Calculated properties

At the PBEsol level, Pb2Si3C3Sn2 (space group R3m) (at 12 GPa) shows a density of states within about 0.2 eV of the Fermi level of 0.271 states/eV per atom.

At the r2SCAN+rVV10 level, InGa3Se3S (space group P3m1) shows a mean electron effective mass of 0.16 m_e.

At the PET-OMat-S+D3(BJ) (machine-learned potential) level, Cd2PI (space group R3m) (-1.5% biaxial strain in the (0001) plane) (remark: without LO-TO splitting) shows a highest zone-center phonon frequency of 297 cm-1.

According to SevenNet-0 (machine-learned potential), tungsten dioxide (space group P21/c) (on the lattice of TiO2) (remark: doubtful: this method may have relaxed the cell to another structure than the given one; without LO-TO splitting) has a highest zone-center phonon frequency of 591 cm-1.